DFT results

Q: What does PET-OMat-S (machine-learned potential) give for CsTlSe [C2/m] (remark: without LO-TO splitting)?
A: The highest optical phonon frequency at Γ is 116 cm^-1.

Task: estimate the MACE-MPA-0 (machine-learned potential) result for antiperovskite Mn4N [Pm-3m] (at 3 GPa).
Answer: lowest Γ-point phonon frequency excluding acoustic modes (imaginary reported as negative) 126.1 cm^-1